Calculated properties

[HSE06 + transition-state theory with r2SCAN prefactors] molecular H₂ at an interstitial site in a-In-Ga-O (In:Ga atomic ratio 1:5), mean over near-void sites (remark: a learned potential made the glass; not checked against measurements): decimal logarithm of the lowest-barrier H₂ hopping rate per second at 100 °C, charge 0 = -1.2, decimal logarithm of the lowest-barrier H₂ hopping rate per second at 250 °C, charge 0 = 2.6, decimal logarithm of the lowest-barrier H₂ hopping rate per second at 400 °C, charge 0 = 4.8
[harmonic transition-state theory on r2SCAN+rVV10//rev-vdW-DF2] the reaction RuF5* + AlH2* → RuF4* + AlH2F* on Ru(0001) (remark: the same calculation in rev-vdW-DF2 missed its lab check on barriers; further bonds break past the saddle): 200 °C forward rate constant per site at unit coverages, log10(k/s⁻¹) = 11.1, 300 °C forward rate constant per site at unit coverages, log10(k/s⁻¹) = 11.3, 400 °C forward rate constant per site at unit coverages, log10(k/s⁻¹) = 11.4, lg(k_rev/s⁻¹) at 300 °C, site-normalised, unit coverages = -9.3
[r2SCAN-D4//ωB97X-D3(BJ)] gas-phase dissociative electron attachment e⁻ + SnH2Et2 → SnH2Et + C2H5⁻ (remark: not checked against measurements): thermodynamic threshold (T = 0 K) = 2.87 eV
[r2SCAN ΔSCF on r2SCAN+rVV10 geometries] bare NiAl(110) surface, O atom (bonded to C, and to Al of the surface; one of 2 alike) of intact adsorbed CO2, surface coverage 1.08 nm⁻² (remark: its lab check passed, but had no case like this; at best metastable, as a reacted form is lower): Fermi-referenced O 1s XPS binding energy calibrated to a single measured peak = 531.06 eV
[PBE0-D3(BJ)//ωB97X-D3(BJ)] neutral loss of PH₃ on electron ionization of gaseous ScCl₃(PH₃) (products: ScCl₃⁺ + PH₃ + 2 e⁻) (remark: not checked against measurements): thermodynamic threshold (T = 0 K) = 11.67 eV
[rev-vdW-DF2//r2SCAN+rVV10] amorphous SiO₂ with 4.1 OH/nm², reaction O-[C4H12NSi]* + Hf(NO3)4 → O-Hf(NO3)3* + [C4H12NSi]NO3 at a full inhibitor layer of bis(dimethylamino)dimethylsilane (bound by SiMe2(NMe2)2 + H* → SiC4H12N* + C2H7N; 2.1 per nm²), less one molecule per cell,, 1.45 nm² of surface per supercell (remark: not checked against measurements; one patch of a glass that a learned potential made; the reference layer relaxed to a lower form; the slab has a lower form): apparent barrier (transition state vs. separated reactants) = 1.31 eV, energy barrier with respect to the adsorbed state = 1.96 eV, ΔEr for forming the adsorbed products from the non-interacting reactants = 0.12 eV, reaction energy to the fully separated products, referenced to the separated reactants = 0.98 eV
[HSE06 hybrid DFT] 2H-MoSe₂, P-on-Mo substitution (remark: a charge may not be stable; this method missed its lab check on levels): no-phonon line energy for electron trapping by the defect in charge state 0 = 0.95 eV, Franck–Condon relaxation energy on electron trapping by the 0 charge state = 0.05 eV, photoluminescence peak energy for radiative recombination of a conduction-band electron with the defect in charge state 0 = 0.90 eV, emission FWHM at 300 K for electron capture in charge state 0 = 0.12 eV
[HSE06 hybrid DFT] diamond cubic Si (No. 227), Sb–vacancy pair, total magnetic moment 1 μB for q = 0 and 0 μB for q = -1, metastable configuration at q = 0 (remark: the spin is unsure; may be a broken-symmetry spin state; it has rearranged away from the named sites): acceptor level (-/0) above Ev = 0.74 eV, acceptor level (-/0) below Ec = 0.40 eV